At the HISS level, H_i in a-InGaSnZnO (In:Ga:Sn:Zn = 2:1:1:2) (mean over samples, Fermi level at the conduction band minimum, against ½H2) (remark: a learned potential made the glass; the activation energy is too high, to judge by measurements on In-Ga-Zn oxides) shows an E$_f$ + E$_m$ (lowest formation energy, long-range migration barrier), q = +1 of 0.56 eV.

According to r²SCAN, Mn substituting for Al at the Al core of a 90° Shockley partial in aluminum arsenide (F-43m, No. 216) (Burgers vector 1/6⟨112⟩, line along ⟨110⟩, glide plane (111), core structure: glide set, with the double-period reconstruction, one defect per 16.1 Å of line) has a shortest bond length of Mn at the dislocation core in the +1 charge state of 2.49 Å, a Löwdin charge on Mn at the dislocation core in charge state +1 of 1.09 e, a Hirshfeld-projected atomic moment of manganese at the dislocation core for defect charge +1 of 4.35 μ_B, a separation between the most favourable binding site and the centre of the dislocation core in charge state +1 of 1.0 Å and a ΔV/V (Voronoi) of its most favorable site in the clean core (q = +1) of 2.3 %.